Computed values

Sr6InAl (I4/mmm), (100) surface, 14.3 Å film | DFT-LDA (remark: doubtful: it includes the strain energy of another functional's geometry) | surface energy: 0.63 J/m2
Ti₂Mo₆Al intermetallic (C2/m, #12), (001)-oriented surface, 9.6 Å slab | MACE-MPA-0 (machine-learned potential) | surface energy: 2.71 J/m2
CsSrSbBr₆(11-20) (P312, #149), 3.8 Å slab | HSE | surface energy: 0.16 J/m2
La₂AgCu intermetallic (Pmn2₁, #31), (100)-oriented surface, 9.4 Å slab | BEEF-vdW (remark: doubtful: it includes the strain energy of another functional's geometry) | surface energy: 0.90 J/m2
NaLuPo2 (R-3m), (11-20) surface, 6.6 Å film | HSE | surface energy: 0.56 J/m2
InSnI₃ (indium tin iodide) (C2/m, #12), (001)-oriented surface, 11.6 Å slab | HSE | surface energy: 0.04 J/m2
AgCuNiSn intermetallic (Ama2, #40), (010)-oriented surface, 13.4 Å slab | WC (remark: doubtful: it includes the strain energy of another functional's geometry) | surface energy: 0.99 J/m2
MgLaSn (I4/mmm), (001) surface, 8.2 Å film | r²SCAN+SOC | surface energy: 0.59 J/m2
CrB-type LaGa(100) (Cmcm, #63), 6.7 Å slab | r²SCAN | surface energy: 1.13 J/m2
MoNi₅ intermetallic (P-62m, #189), (10-10)-oriented surface, 3.8 Å slab | EAM (force field) | surface energy: 1.85 J/m2
SrMg₂Rh₂ intermetallic (P4/mbm, #127), (100)-oriented surface, 11.6 Å slab | PET-MAD-S 1.6 (machine-learned potential) | surface energy: 1.29 J/m2
Al₂TeSe₄(100) (I4/m, #87), 11.2 Å slab | PET-OMat-S (machine-learned potential) | surface energy: 0.19 J/m2
MgAl₂B₆ (magnesium aluminum boride) (P6/mmm, #191), (10-10)-oriented surface, 18.2 Å slab | HSE (remark: doubtful: it includes the strain energy of another functional's geometry) | surface energy: 2.97 J/m2
scheelite-type SrZnF₄(001), 11.6 Å slab | r²SCAN | surface energy: 0.55 J/m2
Sc₆RuGa₂ intermetallic (P-62m, #189), (10-10)-oriented surface, 6.6 Å slab | r²SCAN | surface energy: 1.39 J/m2
YbIn₃ intermetallic (Pm-3m, #221), (111)-oriented surface, 13.2 Å slab | HSE (remark: doubtful: it includes the strain energy of another functional's geometry) | surface energy: 0.65 J/m2
Sc₄Ag₂ZnGa intermetallic (R-3m, #166), (11-20)-oriented surface, 9.5 Å slab | HSE (remark: doubtful: it includes the strain energy of another functional's geometry) | surface energy: 1.33 J/m2
BaAg2GaGe (P4/nmm), (100) surface, 9.1 Å film | r²SCAN-L (remark: doubtful: it includes the strain energy of another functional's geometry) | surface energy: 0.75 J/m2
Co₂ZnSi (cobalt zinc silicide) (P4/mmm, #123), (110)-oriented surface, 11.4 Å slab | DFT-LDA (remark: doubtful: it includes the strain energy of another functional's geometry) | surface energy: 2.31 J/m2
CaCu2Al2 (I4/mmm), (100) surface, 4.1 Å film | DFT-LDA (remark: doubtful: it includes the strain energy of another functional's geometry) | surface energy: 1.39 J/m2
Ta₃Mo intermetallic (Fm-3m, #225), (110)-oriented surface, 6.9 Å slab | EAM (force field) | surface energy: 2.09 J/m2
MoIr₈ intermetallic (I4/mmm, #139), (100)-oriented surface, 16.3 Å slab | vdW-DF (remark: doubtful: it includes the strain energy of another functional's geometry) | surface energy: 2.93 J/m2
Hf3Ti2In3 (P63/mcm), (11-20) surface, 8.2 Å film | GGA-PBEsol | surface energy: 1.86 J/m2
Y3Sb2Te (P-3m1), (10-10) surface, 11.2 Å film | HSE (remark: doubtful: it includes the strain energy of another functional's geometry) | surface energy: 1.43 J/m2
V₃Ru intermetallic (Fm-3m, #225), (110)-oriented surface, 6.3 Å slab | PET-OMAD-S (machine-learned potential) | surface energy: 2.94 J/m2
TiRhAs (titanium rhodium arsenide) (P-62m, #189), (10-10)-oriented surface, 22.3 Å slab | OFR2 (remark: doubtful: it includes the strain energy of another functional's geometry) | surface energy: 2.01 J/m2
TaO2 (I41/a), (110) surface, 3.4 Å film | SevenNet-0 (machine-learned potential) | surface energy: 1.09 J/m2
LiZrSe₂ (lithium zirconium selenide) (P-3m1, #164), (11-20)-oriented surface, 11.0 Å slab | mBEEF (remark: doubtful: it includes the strain energy of another functional's geometry) | surface energy: 0.55 J/m2
CoCu intermetallic (R-3m, #166), (11-20)-oriented surface, 3.7 Å slab | r²SCAN+rVV10 | surface energy: 2.48 J/m2
V₂GaC (vanadium gallium carbide) (R-3m, #166), (11-20)-oriented surface, 8.7 Å slab | PET-MAD-S 1.6 (machine-learned potential) | surface energy: 2.73 J/m2
PdCuAl₂ intermetallic (Fm-3m, #225), (110)-oriented surface, 12.7 Å slab | EAM (force field) | surface energy: 1.06 J/m2
RbCrSe2 (P-3m1), (11-20) surface, 7.6 Å film | DFT-LDA (remark: doubtful: it includes the strain energy of another functional's geometry) | surface energy: 0.56 J/m2